Formula, System, Theory, "Shortest adsorbate–surface As–H distance (As of the adsorbate, H of the surface) [Å]"
"Si(100)-(2×1), with one H on each dimer atom", "AsH3 adsorbed, 1.18 nm² cell", r²SCAN+rVV10, 2.92